DFT results

compound	case	functional	remark	result
gallium zinc oxide (amorphous, 2 Ga per 1 Zn)	O atom (neighbours Ga at 1.91 Å (which has 4 O), Ga at 1.97 Å (4 O), Ga at 2.09 Å (5 O), Zn at 2.25 Å (4 O); 2.0 Å from the defect) at an O vacancy (charge +2; the missing O was bonded to 2 Ga and 1 Zn; nearest metals Zn at 1.9 Å, Ga at 1.9 Å, Ga at 3.0 Å, Zn at 3.3 Å and Ga at 3.5 Å), broadened by 1 eV, energy scale aligned to the experimental peak of ZnO	r2SCAN with a full core hole	such values missed their lab check; a learned potential made the glass	onset energy of the oxygen K-edge NEXAFS spectrum at the 0.25 Mb level 532.24 eV; E$_{centroid}$ (O K-edge XAS, 528–548 eV) 538.52 eV; O K-edge NEXAFS peak position (1st of 2) 534.2 eV; E$_{peak}$ (O K-edge XAS, 2nd of 2 peaks) 537.8 eV
amorphous In-Ga-Zn oxide (In:Ga:Zn = 1:4:1)	O atom (neighbours Ga at 1.80 Å (which has 4 O), In at 2.07 Å (6 O), Zn at 2.09 Å (5 O)), defect-free, quenched sample 7, 1 eV broadening, energy scale calibrated to ZnO's measured peak	r2SCAN with half a core hole	such values missed their lab check; a learned potential made the glass	onset energy of the oxygen K-edge NEXAFS spectrum at the 0.25 Mb level 531.83 eV; E$_{centroid}$ (O K-edge XAS, 528–548 eV) 539.04 eV; O K-edge NEXAFS peak position (1st of 5) 533.7 eV; E$_{peak}$ (O K-edge XAS, 2nd of 5 peaks) 535.7 eV; O K-edge absorption peak energy (3rd of 5 peaks) 537.2 eV; 4th peak energy in O K-XANES (of 5 peaks) 539.9 eV
amorphous InGaZnO4 of low density (4.75 g/cm³)	O atom (neighbours Ga at 1.81 Å (which has 4 O), Zn at 1.89 Å (4 O), Zn at 1.93 Å (4 O)), defect-free, quenched sample 8, 1 eV broadening, energy scale calibrated to ZnO's measured peak	LAK with a full core hole on r2SCAN geometries	such values missed their lab check; a learned potential made the glass	onset energy of the oxygen K-edge NEXAFS spectrum at the 0.25 Mb level 532.02 eV; E$_{centroid}$ (O K-edge XAS, 528–548 eV) 538.55 eV; O K-edge NEXAFS peak position (1st of 2) 535.2 eV; E$_{peak}$ (O K-edge XAS, 2nd of 2 peaks) 537.9 eV
gallium zinc oxide (amorphous, 5 Ga per 1 Zn)	O atom (of a hydroxyl; neighbours Ga at 1.87 Å (which has 4 O), Ga at 2.19 Å (5 O); H at 0.972 Å; 0.97 Å from the defect) at interstitial H (charge +1; as a hydroxyl; nearest metals Ga at 2.3 Å, Ga at 2.8 Å, Ga at 2.9 Å, Zn at 2.9 Å and Ga at 3.1 Å), broadened by 1 eV, energy scale aligned to the experimental peak of ZnO	r2SCAN with half a core hole	such values missed their lab check; a learned potential made the glass	onset energy of the oxygen K-edge NEXAFS spectrum at the 0.25 Mb level 533.96 eV; E$_{centroid}$ (O K-edge XAS, 528–548 eV) 539.92 eV; O K-edge NEXAFS peak position (1st of 2) 536.8 eV; E$_{peak}$ (O K-edge XAS, 2nd of 2 peaks) 540.6 eV
amorphous oxide with a metal composition of In:Ga:Zn = 2:3:1	O atom (neighbours Ga at 1.83 Å (which has 4 O), Ga at 1.87 Å (5 O), In at 2.06 Å (6 O)), pristine, quenched model 3, 1 eV broadening, energies calibrated against the measured ZnO peak	LAK with a full core hole on r2SCAN geometries	such values missed their lab check; a learned potential made the glass	onset energy of the oxygen K-edge NEXAFS spectrum at the 0.25 Mb level 532.57 eV; E$_{centroid}$ (O K-edge XAS, 528–548 eV) 538.98 eV; O K-edge NEXAFS peak position (1st of 4) 534.5 eV; E$_{peak}$ (O K-edge XAS, 2nd of 4 peaks) 538.0 eV; O K-edge absorption peak energy (3rd of 4 peaks) 540.8 eV; 4th peak energy in O K-XANES (of 4 peaks) 546.0 eV
amorphous In-Ga-Zn oxide (In:Ga:Zn = 1:2:1)	O atom (neighbours Zn at 1.94 Å (which has 4 O), Ga at 1.99 Å (4 O), In at 2.10 Å (4 O), Zn at 2.11 Å (5 O); 2.41 Å from the defect) at an O vacancy (charge +2; the missing O was bonded to 1 In, 1 Ga and 1 Zn; nearest metals Zn at 2.5 Å, In at 2.8 Å, Ga at 2.9 Å, Ga at 3.2 Å and Zn at 3.3 Å), 1 eV broadening, energy scale calibrated to ZnO's measured peak	r2SCAN with a full core hole	such values missed their lab check; a learned potential made the glass	onset energy of the oxygen K-edge NEXAFS spectrum at the 0.25 Mb level 532.18 eV; E$_{centroid}$ (O K-edge XAS, 528–548 eV) 538.77 eV; O K-edge NEXAFS peak position (1st of 2) 534.9 eV; E$_{peak}$ (O K-edge XAS, 2nd of 2 peaks) 542.7 eV
indium gallium oxide (amorphous, 1 In per 5 Ga)	O atom (neighbours Ga at 1.87 Å (which has 5 O), Ga at 1.88 Å (4 O), Ga at 1.96 Å (4 O); 2.87 Å from the defect) at an O vacancy (charge +2; the missing O was bonded to 2 In and 2 Ga; nearest metals Ga at 2.0 Å, In at 2.4 Å, In at 3.0 Å, Ga at 3.1 Å and In at 3.3 Å), broadened by 1 eV, energy scale aligned to the experimental peak of ZnO	r2SCAN with half a core hole	such values missed their lab check; a learned potential made the glass; includes a lasting rearrangement of the glass	onset energy of the oxygen K-edge NEXAFS spectrum at the 0.25 Mb level 532.55 eV; E$_{centroid}$ (O K-edge XAS, 528–548 eV) 539.28 eV; O K-edge NEXAFS peak position (1st of 2) 534.4 eV; E$_{peak}$ (O K-edge XAS, 2nd of 2 peaks) 538.2 eV
amorphous In-Ga-Zn oxide (In:Ga:Zn = 3:2:1)	mean spectrum of 8 random O atoms, defect-free, quenched sample 7, 1 eV broadening, energy scale calibrated to ZnO's measured peak	r2SCAN with a full core hole	such values missed their lab check; a learned potential made the glass	onset energy of the oxygen K-edge NEXAFS spectrum at the 0.25 Mb level 531.83 eV; E$_{centroid}$ (O K-edge XAS, 528–548 eV) 538.54 eV; O K-edge NEXAFS peak position (1st of 2) 533.7 eV; E$_{peak}$ (O K-edge XAS, 2nd of 2 peaks) 538.1 eV
gallium zinc oxide (amorphous, 1 Ga per 5 Zn)	O atom (neighbours Zn at 1.84 Å (which has 4 O), Zn at 1.92 Å (4 O), Zn at 1.92 Å (4 O)), pristine, quenched model 4, 1 eV broadening, energies calibrated against the measured ZnO peak	LAK with a full core hole on r2SCAN geometries	such values missed their lab check; a learned potential made the glass	onset energy of the oxygen K-edge NEXAFS spectrum at the 0.25 Mb level 531.52 eV; E$_{centroid}$ (O K-edge XAS, 528–548 eV) 538.56 eV; O K-edge NEXAFS peak position (1st of 4) 533.6 eV; E$_{peak}$ (O K-edge XAS, 2nd of 4 peaks) 535.5 eV; O K-edge absorption peak energy (3rd of 4 peaks) 542.9 eV; 4th peak energy in O K-XANES (of 4 peaks) 547.0 eV
indium zinc oxide (amorphous, 5 In per 1 Zn)	O atom (neighbours Zn at 1.93 Å (which has 4 O), In at 2.05 Å (5 O), In at 2.13 Å (6 O)), pristine, quenched model 5, 1 eV broadening, energies calibrated against the measured ZnO peak	r2SCAN with half a core hole	such values missed their lab check; a learned potential made the glass	onset energy of the oxygen K-edge NEXAFS spectrum at the 0.25 Mb level 531.20 eV; E$_{centroid}$ (O K-edge XAS, 528–548 eV) 538.21 eV; O K-edge NEXAFS peak position (1st of 3) 534.4 eV; E$_{peak}$ (O K-edge XAS, 2nd of 3 peaks) 537.4 eV; O K-edge absorption peak energy (3rd of 3 peaks) 540.2 eV
amorphous In-Ga-Zn oxide (In:Ga:Zn = 10:1:1)	O atom (neighbours In at 2.14 Å (which has 5 O), In at 2.15 Å (5 O), In at 2.26 Å (6 O), In at 2.40 Å (5 O); 2.37 Å from the defect) at an O vacancy (charge +2; the missing O was bonded to 4 In; nearest metals In at 2.1 Å, In at 2.2 Å, In at 2.5 Å, In at 2.6 Å and Zn at 3.4 Å), 1 eV broadening, energy scale calibrated to ZnO's measured peak	r2SCAN with half a core hole	such values missed their lab check; a learned potential made the glass	onset energy of the oxygen K-edge NEXAFS spectrum at the 0.25 Mb level 530.82 eV; E$_{centroid}$ (O K-edge XAS, 528–548 eV) 538.21 eV; O K-edge NEXAFS peak position (1st of 3) 533.6 eV; E$_{peak}$ (O K-edge XAS, 2nd of 3 peaks) 538.6 eV; O K-edge absorption peak energy (3rd of 3 peaks) 543.4 eV
amorphous In-Ga oxide (In:Ga = 1:2)	O atom (neighbours Ga at 1.92 Å (which has 4 O), In at 2.05 Å (5 O), In at 2.14 Å (6 O)), defect-free, quenched sample 2, 1 eV broadening, energy scale calibrated to ZnO's measured peak	r2SCAN with a full core hole	such values missed their lab check; a learned potential made the glass	onset energy of the oxygen K-edge NEXAFS spectrum at the 0.25 Mb level 531.37 eV; E$_{centroid}$ (O K-edge XAS, 528–548 eV) 538.64 eV; O K-edge NEXAFS peak position (1st of 3) 534.1 eV; E$_{peak}$ (O K-edge XAS, 2nd of 3 peaks) 539.3 eV; O K-edge absorption peak energy (3rd of 3 peaks) 544.6 eV
indium zinc oxide (amorphous, 1 In per 5 Zn)	O atom (neighbours Zn at 1.91 Å (which has 4 O), Zn at 1.97 Å (4 O), Zn at 2.02 Å (4 O), In at 2.25 Å (6 O)), pristine, quenched model 1, 1 eV broadening, energies calibrated against the measured ZnO peak	LAK with a full core hole on r2SCAN geometries	such values missed their lab check; a learned potential made the glass	onset energy of the oxygen K-edge NEXAFS spectrum at the 0.25 Mb level 532.04 eV; E$_{centroid}$ (O K-edge XAS, 528–548 eV) 538.49 eV; O K-edge NEXAFS peak position (1st of 2) 534.2 eV; E$_{peak}$ (O K-edge XAS, 2nd of 2 peaks) 539.9 eV
indium gallium oxide (amorphous, 2 In per 1 Ga)	O atom (neighbours Ga at 1.91 Å (which has 4 O), Ga at 1.92 Å (4 O), In at 2.24 Å (6 O), In at 2.26 Å (6 O)), pristine, quenched model 1, 1 eV broadening, energies calibrated against the measured ZnO peak	LAK with a full core hole on r2SCAN geometries	such values missed their lab check; a learned potential made the glass	onset energy of the oxygen K-edge NEXAFS spectrum at the 0.25 Mb level 532.85 eV; E$_{centroid}$ (O K-edge XAS, 528–548 eV) 538.54 eV; O K-edge NEXAFS peak position (1st of 2) 534.3 eV; E$_{peak}$ (O K-edge XAS, 2nd of 2 peaks) 545.8 eV
non-crystalline Ga$_2$O$_3$	O atom (neighbours Ga at 1.90 Å (which has 4 O), Ga at 1.94 Å (4 O), Ga at 1.98 Å (5 O); 1.47 Å from the defect) at an O vacancy (charge +2; the missing O was bonded to 4 Ga; nearest metals Ga at 2.1 Å, Ga at 2.1 Å, Ga at 2.3 Å, Ga at 2.4 Å and Ga at 3.1 Å), broadened by 1 eV, energy scale aligned to the experimental peak of ZnO	r2SCAN with a full core hole	such values missed their lab check; a learned potential made the glass	onset energy of the oxygen K-edge NEXAFS spectrum at the 0.25 Mb level 532.68 eV; E$_{centroid}$ (O K-edge XAS, 528–548 eV) 538.76 eV; O K-edge NEXAFS peak position (1st of 3) 534.0 eV; E$_{peak}$ (O K-edge XAS, 2nd of 3 peaks) 536.7 eV; O K-edge absorption peak energy (3rd of 3 peaks) 543.0 eV
amorphous oxide with a metal composition of In:Ga:Zn = 3:1:2	O atom (neighbours Ga at 1.88 Å (which has 4 O), In at 2.08 Å (5 O), Zn at 2.16 Å (4 O), In at 2.28 Å (6 O); 2.06 Å from the defect) at an O vacancy (charge +2; the missing O was bonded to 1 In, 1 Ga and 1 Zn; nearest metals Zn at 1.8 Å, Ga at 2.0 Å, In at 2.6 Å, In at 3.3 Å and In at 3.4 Å), broadened by 1 eV, energy scale aligned to the experimental peak of ZnO	r2SCAN with a full core hole	such values missed their lab check; a learned potential made the glass; the structure isn't a minimum in HSE06	onset energy of the oxygen K-edge NEXAFS spectrum at the 0.25 Mb level 532.01 eV; E$_{centroid}$ (O K-edge XAS, 528–548 eV) 538.56 eV; O K-edge NEXAFS peak position (1st of 3) 533.8 eV; E$_{peak}$ (O K-edge XAS, 2nd of 3 peaks) 537.1 eV; O K-edge absorption peak energy (3rd of 3 peaks) 539.5 eV
amorphous Ga-Zn oxide (Ga:Zn = 1:1)	O atom (neighbours Ga at 1.79 Å (which has 4 O), Ga at 1.80 Å (4 O)), defect-free, quenched sample 8, rearranged to a lower form, 1 eV broadening, energy scale calibrated to ZnO's measured peak	r2SCAN with a full core hole	such values missed their lab check; a learned potential made the glass	onset energy of the oxygen K-edge NEXAFS spectrum at the 0.25 Mb level 531.71 eV; E$_{centroid}$ (O K-edge XAS, 528–548 eV) 538.53 eV; O K-edge NEXAFS peak position (1st of 5) 532.9 eV; E$_{peak}$ (O K-edge XAS, 2nd of 5 peaks) 536.6 eV; O K-edge absorption peak energy (3rd of 5 peaks) 539.1 eV; 4th peak energy in O K-XANES (of 5 peaks) 545.0 eV
amorphous oxide with a metal composition of In:Ga:Zn = 2:1:2	O atom (of a hydroxyl; neighbours Zn at 1.99 Å (which has 4 O), Ga at 2.05 Å (6 O), Zn at 2.08 Å (5 O); H at 0.969 Å; 0.97 Å from the defect) at interstitial H (charge +1; as a hydroxyl; nearest metals Zn at 2.3 Å, Ga at 2.5 Å, Zn at 2.5 Å, In at 2.7 Å and Ga at 2.9 Å), broadened by 1 eV, energy scale aligned to the experimental peak of ZnO	LAK with a full core hole on r2SCAN geometries	such values missed their lab check; a learned potential made the glass	onset energy of the oxygen K-edge NEXAFS spectrum at the 0.25 Mb level 533.52 eV; E$_{centroid}$ (O K-edge XAS, 528–548 eV) 539.64 eV; O K-edge NEXAFS peak position (1st of 3) 535.4 eV; E$_{peak}$ (O K-edge XAS, 2nd of 3 peaks) 540.3 eV; O K-edge absorption peak energy (3rd of 3 peaks) 546.6 eV
indium gallium oxide (amorphous, 3 In per 1 Ga)	O atom (neighbours In at 2.19 Å (which has 6 O), In at 2.23 Å (6 O), In at 2.29 Å (6 O), In at 2.36 Å (6 O)), pristine, quenched model 6, 1 eV broadening, energies calibrated against the measured ZnO peak	r2SCAN with half a core hole	such values missed their lab check; a learned potential made the glass	onset energy of the oxygen K-edge NEXAFS spectrum at the 0.25 Mb level 530.90 eV; E$_{centroid}$ (O K-edge XAS, 528–548 eV) 538.12 eV; O K-edge NEXAFS peak position (1st of 5) 532.4 eV; E$_{peak}$ (O K-edge XAS, 2nd of 5 peaks) 536.8 eV; O K-edge absorption peak energy (3rd of 5 peaks) 538.8 eV; 4th peak energy in O K-XANES (of 5 peaks) 542.1 eV
indium zinc oxide (amorphous, 2 In per 1 Zn)	O atom (neighbours Zn at 1.98 Å (which has 4 O), Zn at 2.00 Å (4 O), Zn at 2.16 Å (4 O), In at 2.20 Å (5 O); 1.61 Å from the defect) at an O vacancy (charge +2; the missing O was bonded to 1 In and 3 Zn; nearest metals Zn at 1.8 Å, Zn at 2.0 Å, In at 2.7 Å, Zn at 2.7 Å and In at 3.3 Å), broadened by 1 eV, energy scale aligned to the experimental peak of ZnO	LAK with a full core hole on r2SCAN geometries	such values missed their lab check; a learned potential made the glass	onset energy of the oxygen K-edge NEXAFS spectrum at the 0.25 Mb level 531.73 eV; E$_{centroid}$ (O K-edge XAS, 528–548 eV) 538.01 eV; O K-edge NEXAFS peak position (1st of 2) 533.8 eV; E$_{peak}$ (O K-edge XAS, 2nd of 2 peaks) 537.2 eV